Calculated properties

According to r²SCAN molecular dynamics, the recoil ejection of Ru from the surface of uncovered Ru(10-10) substrate (kick along the outward normal to the Ru atom, which has 8 Ru-Ru bonds to the surface and is outermost, 0.92 nm² cell at 0 K, one trajectory after a recoil of 8.388 eV) has a force pulling the Ru back (at 150.46 fs) of 0.64 eV/Å and a force pulling the Ru back (at 198.46 fs) of 0.24 eV/Å.